LAK on r2SCAN geometries run on amorphous InGaZnO4 of low density (5.53 g/cm³), O atom (bonded to 2 In and 1 Zn; 3.58 Å from the defect) at interstitial H (charge -1; as a hydroxyl; nearest metals In at 2.6 Å, Ga at 2.6 Å, Ga at 3.1 Å, In at 3.3 Å and Ga at 3.4 Å) (remark: such values missed their lab check; a learned potential made the glass; metals trap two of the electrons, and in HSE06 such forms are almost never as stable as charge +1) finished: ¹⁷O quadrupole coupling constant (C_Q) = 4.64 MHz
HSE06 on r2SCAN geometries run on gallium zinc oxide (amorphous, 2 Ga per 1 Zn), O atom (bonded to 1 Ga and 2 Zn; 3.07 Å from the defect) at an O vacancy (charge 0; the missing O was bonded to 2 Ga and 1 Zn; nearest metals Ga at 1.5 Å, Ga at 1.7 Å, Zn at 2.2 Å, Ga at 3.2 Å and Ga at 3.3 Å) (remark: such values missed their lab check; a learned potential made the glass) finished: ¹⁷O quadrupole coupling constant (C_Q) = 5.30 MHz
LAK on r2SCAN geometries run on non-crystalline In–Ga–Zn oxide with [In]:[Ga]:[Zn] = 2:2:1, O atom (bonded to 4 In at 2.11 to 2.28 Å), sample 7, generated by quenching, no defect introduced (remark: such values missed their lab check; a learned potential made the glass; the sign means little, as η is near 1) finished: ¹⁷O quadrupole coupling constant (C_Q) = 1.96 MHz
DFT-r2SCAN run on indium zinc oxide (amorphous, 1 In per 3 Zn), O atom (bonded to 1 In and 3 Zn; 3.45 Å from the defect) at interstitial H (charge -1; as H on metal; nearest metals Zn at 1.7 Å, Zn at 1.7 Å, Zn at 2.6 Å, In at 3.0 Å and Zn at 3.1 Å) (remark: such values missed their lab check; a learned potential made the glass; usually not the lowest form at this charge; includes a lasting rearrangement of the glass) finished: ¹⁷O quadrupole coupling constant (C_Q) = -2.23 MHz, EFG asymmetry parameter η = 0.78
LAK on r2SCAN geometries run on non-crystalline In–Ga–Zn oxide with [In]:[Ga]:[Zn] = 1:3:6, O atom (bonded to 1 Ga and 2 Zn at 1.78 to 1.97 Å), sample 2, generated by quenching, no defect introduced (remark: such values missed their lab check; a learned potential made the glass) finished: ¹⁷O quadrupole coupling constant (C_Q) = 4.55 MHz
DFT-r2SCAN run on non-crystalline In–Ga–Zn oxide with [In]:[Ga]:[Zn] = 4:1:1, O atom (bonded to 2 In and 1 Ga; 2.63 Å from the defect) at an O vacancy holding one H (charge +1; as H on metal; the missing O was bonded to 4 In; nearest metals In at 2.0 Å, In at 2.3 Å, In at 2.6 Å, In at 2.6 Å and In at 3.5 Å) (remark: such values missed their lab check; a learned potential made the glass) finished: ¹⁷O quadrupole coupling constant (C_Q) = 3.81 MHz, EFG asymmetry parameter η = 0.08
DFT-r2SCAN run on non-crystalline In–Ga–Zn oxide with [In]:[Ga]:[Zn] = 1:1:2, O atom (of a hydroxyl; neighbours Ga at 2.04 Å (which has 5 O), Zn at 2.12 Å (4 O), Zn at 2.16 Å (4 O); H at 0.969 Å; 0.97 Å from the defect) at interstitial H (charge -1; as a hydroxyl; nearest metals Ga at 2.3 Å, Zn at 2.4 Å, Zn at 2.5 Å, Zn at 2.5 Å and In at 3.1 Å) (remark: such values missed their lab check; a learned potential made the glass; it may ionize in a larger cell; metals trap two of the electrons, and in HSE06 such forms are almost never as stable as charge +1) finished: ¹⁷O quadrupole coupling constant (C_Q) = -5.87 MHz, EFG asymmetry parameter η = 0.25
LAK on r2SCAN geometries run on amorphous In-Ga-Zn oxide (In:Ga:Zn = 2:1:2), O atom (bonded to 1 In, 1 Ga and 1 Zn; 2.67 Å from the defect) at interstitial H (charge -1; as a hydroxyl; nearest metals Ga at 2.3 Å, In at 2.4 Å, In at 2.6 Å, Zn at 2.7 Å and In at 2.9 Å) (remark: such values missed their lab check; a learned potential made the glass; metals trap two of the electrons, and in HSE06 such forms are almost never as stable as charge +1) finished: ¹⁷O quadrupole coupling constant (C_Q) = 4.43 MHz
HSE06 on r2SCAN geometries run on amorphous In-Ga-Zn oxide (In:Ga:Zn = 5:1:6), O atom (bonded to 2 In and 2 Zn; 3.31 Å from the defect) at interstitial H (charge +1; as a hydroxyl; nearest metals In at 2.5 Å, In at 2.7 Å, In at 2.7 Å, Zn at 2.8 Å and Zn at 3.0 Å) (remark: such values missed their lab check; a learned potential made the glass; the sign means little, as η is near 1) finished: ¹⁷O quadrupole coupling constant (C_Q) = 2.02 MHz
HSE06 on r2SCAN geometries run on amorphous-phase Ga2O3, O atom (bonded to 3 Ga; 2.57 Å from the defect) at an O vacancy holding one H (charge -1; as H on metal; the missing O was bonded to 3 Ga; nearest metals Ga at 1.6 Å, Ga at 1.9 Å, Ga at 2.4 Å, Ga at 3.2 Å and Ga at 3.5 Å) (remark: such values missed their lab check; a learned potential made the glass; metals trap two of the electrons, and in HSE06 such forms are almost never as stable as charge +1) finished: ¹⁷O quadrupole coupling constant (C_Q) = 4.86 MHz
HSE06 on r2SCAN geometries run on gallium zinc oxide (amorphous, 5 Ga per 1 Zn), O atom (bonded to 3 Ga; 3.69 Å from the defect) at an O vacancy (charge +2; the missing O was bonded to 2 Ga and 2 Zn; nearest metals Ga at 2.2 Å, Ga at 2.4 Å, Zn at 2.5 Å, Zn at 2.7 Å and Ga at 3.0 Å) (remark: such values missed their lab check; a learned potential made the glass; includes a lasting rearrangement of the glass) finished: ¹⁷O quadrupole coupling constant (C_Q) = -4.63 MHz
DFT-r2SCAN run on amorphous In-Zn oxide (In:Zn = 1:1), O atom (bonded to 2 In and 2 Zn; 3.46 Å from the defect) at interstitial H (charge +1; as a hydroxyl; nearest metals Zn at 2.5 Å, Zn at 2.5 Å, In at 2.8 Å, In at 2.9 Å and In at 3.1 Å) (remark: such values missed their lab check; a learned potential made the glass) finished: ¹⁷O quadrupole coupling constant (C_Q) = 2.32 MHz, EFG asymmetry parameter η = 0.79
HSE06 on r2SCAN geometries run on non-crystalline In–Ga–Zn oxide with [In]:[Ga]:[Zn] = 5:1:3, O atom (bonded to 2 In and 1 Ga; to 2 In, 1 Ga and 1 Zn without the defect; 2.51 Å from the defect) at an O vacancy (charge +2; the missing O was bonded to 1 Ga and 2 Zn; nearest metals Zn at 2.4 Å, Ga at 2.5 Å, Zn at 2.7 Å, Zn at 3.0 Å and Zn at 3.4 Å) (remark: such values missed their lab check; a learned potential made the glass; includes a lasting rearrangement of the glass; the sign means little, as η is near 1) finished: ¹⁷O quadrupole coupling constant (C_Q) = 4.65 MHz